Simulation summary

RuAl(110) (clean surface), surface Al atom (bonded to 6 Ru and 2 Al, and to F of the adsorbate; level with the adsorbate-free surface's top heavy atom; one of 2 alike) beside reacted F2 (split into 2 × F (on Al and Ru)), θ = 1.00 nm⁻² / r2SCAN+rVV10 (remark: other products may be lower) / shortest Al–Ru bond 2.49 angstrom / longest Al–Ru bond length 2.79 angstrom / d_min(Al–Al) 2.86 angstrom / largest bond length d(Al–Al) 2.94 angstrom / Al–F bond length to the adsorbate 1.76 angstrom